Computed values

We ran hybrid DFT (HSE06) on CaNi$_2$O$_9$P$_2$ (Pnma, no. 62) and found that its calculated band gap is 0.00 eV.
We ran DFT (r2SCAN) on La$_5$Si$_2$B$_8$ (P4/mbm, no. 127) and found that its calculated band gap is 0.00 eV.
We ran r2SCAN+rVV10 on HgYKCl$_6$ (P$\bar{3}$1c, no. 163) and found that its calculated band gap is 3.42 eV.
When Mn3GeI8 (R-3m) is calculated with hybrid DFT (HSE06), the calculated band gap is 3.13 eV.
We ran DFT (r2SCAN) on Sn$_4$AlPt$_3$La$_2$ (P$\bar{4}$m2, no. 115) and found that its calculated band gap is 0.00 eV.
When UBa$_2$O$_2$N$_2$ (I4/mmm, no. 139) is calculated with DFT (r2SCAN), the calculated band gap is 1.15 eV.
We ran hybrid DFT (HSE06) on Ta$_2$CoSe$_5$ (Cmcm, no. 63) and found that its calculated band gap is 0.00 eV.
When CaSiO$_3$ (P2$_1$/m, no. 11) is calculated with DFT (r2SCAN), the calculated band gap is 5.17 eV.
When AgTbTe$_2$ (P$\bar{4}$2$_1$m, no. 113) is calculated with GW (G0W0@r2SCAN) (remark: 4f levels left out), the calculated band gap is 1.68 eV.
We ran hybrid DFT (HSE06) on C$_{22}$H$_{18}$CuN$_{10}$O$_{14}$S$_4$ (P$\bar{1}$, no. 2) and found that its calculated band gap is 2.58 eV.
When RhNiAs (Pnma, no. 62) is calculated with DFT (r2SCAN), the calculated band gap is 0.00 eV.
We ran r2SCAN+U on Co$_2$NiBaF$_8$ (P$\bar{1}$, no. 2) and found that its calculated band gap is 3.84 eV.
When HgZnSe2 (R3m) is calculated with hybrid DFT (HSE06), the calculated band gap is 0.76 eV.
When MnTi3O8 (P63mc) is calculated with hybrid DFT (HSE06), the calculated band gap is 3.57 eV.
We ran r2SCAN+rVV10 on C$_5$H$_5$CoN$_5$O$_3$ (P$\bar{1}$, no. 2) and found that its calculated band gap is 1.33 eV.
We ran DFT (r2SCAN) on PdSr$_2$Si$_2$ (C2/m, no. 12) and found that its calculated band gap is 0.00 eV.